Simulation summary

Compound & Symmetry & Theory & B0 [GPa] \\
\hline
InBi3Te4 & I4/mmm & PBEsol & 50 \\